Computed values

DFT-HSE06 predicts that tetragonal Nb$_{6}$MoZn (I4/mmm) has a calculated E$_{gap}$ of 0.00 eV.